Formula	Space group	Theory	Energy separation to the next valence band of the same spin [eV]
RbTlOsCl6	C2, monoclinic	r²SCAN+rVV10	0.37
K2NiI2Br2	Fmmm	r²SCAN+U+rVV10	0.16
Cu3TiO4	C2/m, monoclinic	r²SCAN+U	0.00
Rb2TcS3	C2/m, monoclinic	r²SCAN+rVV10	0.08